Calculated properties

With HSE06+SOC, we obtain for the InₓGa₁₋ₓP (x = 0.375)/AlₓGa₁₋ₓAs (x = 0.9375) interface (substrate: GaAs(001)) an electron barrier from In₀.₃₇₅Ga₀.₆₂₅P into Al₀.₉₃₇₅Ga₀.₀₆₂₅As of -0.071 eV, a hole barrier from In₀.₃₇₅Ga₀.₆₂₅P into Al₀.₉₃₇₅Ga₀.₀₆₂₅As of 0.088 eV, a calculated energy gap of In₀.₃₇₅Ga₀.₆₂₅P of 1.951 eV and a calculated energy gap of Al₀.₉₃₇₅Ga₀.₀₆₂₅As of 1.968 eV.
Calculations on I41/a BaMoO4(001) on Cmc21 SrBi2Ta2O9(100) with r²SCAN+rVV10 with HSE06 band edges yield a hole barrier from BaMoO₄ into SrBi₂Ta₂O₉ of -0.58 eV and an electron barrier from SrBi₂Ta₂O₉ into BaMoO₄ of 1.21 eV.